Pr0.6Al0.4O1.5/GaN insulator-semiconductor interface | r²SCAN with hybrid band edges (remark: a learned potential made the glass; this method failed a lab check: barrier for electrons; 4f levels left out) | electron barrier 1.96 eV
film of ThP(100) [Fm-3m] on RbLuO2(0001) [R-3m] | r²SCAN+rVV10 (remark: this method failed a lab check: work of separation) | work of separation 0.264 J/m²
Sr2TiO4(110) [I4/mmm]/Al2O3(01-12) [R-3c] heterostructure | r²SCAN+rVV10 with HSE06 band edges | valence offset (film less substrate) 0.794 eV | conduction offset (film less substrate) -3.87 eV
Zr3Pt on HfO2 | r2SCAN meta-GGA (remark: a learned potential made the glass; this method failed a lab check: effective work function on HfO₂) | effective work function 3.48 eV
film of C(110) [Fd-3m] on AlSb(110) [F-43m] | r²SCAN+rVV10 | shortest distance across 1.97 Å
ZrSe3(101) [P21/m]/InP(100) [F-43m] heterostructure | r²SCAN+rVV10 with HSE06 band edges | valence offset (film less substrate) 0.535 eV | conduction offset (film less substrate) 0.0996 eV
film of NbSe2(0001) [P63/mmc] on FeAs2(010) [Pnnm], fit 2 | r²SCAN+rVV10 (remark: this method failed a lab check: work of separation) | work of separation 0.431 J/m²
Ta-terminated TaN(0001) (tungsten carbide type)–Pb(001) interface | r²SCAN+rVV10 | work of separation 2.56 J/m² | work of adhesion (at most twice the metal's surface energy) 0.933 J/m² | contact angle 0 degrees | spacing 2.51 Å
B4CoFe3 [Pm, No. 6] | r2SCAN meta-GGA | shear modulus 159 GPa | Young's modulus 391 GPa
film of CdAs2(100) [I4122] on BN(0001) [P63/mmc] | r²SCAN+rVV10 | work of separation 0.228 J/m² | shortest distance across 3.22 Å | interface dipole 1.00 eV
Lu2Se [P63/mmc, No. 194] | r2SCAN meta-GGA | volume 25.6 Å³ per atom
ThSe2(100) [Pnma]/AlAs(110) [F-43m] heterostructure | r²SCAN+rVV10 with HSE06 band edges | valence offset (film less substrate) -0.0925 eV | conduction offset (film less substrate) -1.02 eV
film of CdS(11-20) [P63mc] on Al2TiO5(011) [Cmcm] | r²SCAN+rVV10 | work of separation 0.381 J/m² | shortest distance across 2.33 Å | interface dipole 0.819 eV
film of Mg(0001) [P63/mmc] on TaAs(103) [I41md] | r²SCAN+rVV10 | work of separation 1.48 J/m² | shortest distance across 2.54 Å | contact potential -1.03 eV
film of YPtSb(110) [F-43m] on Si3Ge(112) [P-4m2] [diamond structure (110)] | r²SCAN+rVV10 | work of separation 2.07 J/m² | shortest distance across 2.40 Å | interface dipole -1.04 eV
P4/mbm KAlF4(001) on P41212 TeO2(100) | r²SCAN+rVV10 with HSE06 band edges | valence offset (film less substrate) -2.43 eV | conduction offset (film less substrate) 3.15 eV